First-principles data

an unsupported (101) slab of rutile TiO2 (space group P42/mnm) containing 6 cation layers (2×1 surface unit cell, area 50 Å², H2O adsorbed on both sides, 3 on each) was studied in LDA on r2SCAN+rVV10 geometries (remark: the same calculation in r2SCAN+rVV10 missed its lab check), where its surface energy (mean of both faces, relative to the crystal and free H2O at 0 K) equals -0.3 J/m² and its energy change from the bare film (per H2O taken up, negative if favorable) equals -1.725 eV. Within r2SCAN+rVV10 on rescaled rev-vdW-DF2 geometries, a single Al_Rh defect on a site 4.5 Å under the stepped (211) surface of Rh (remark: the same calculation in rev-vdW-DF2 missed its lab check on pure metals; the slab may have a lower magnetic state) is found to have a substitution energy (Al taken from solid Al, Rh returned to solid Rh) of -1.74 eV.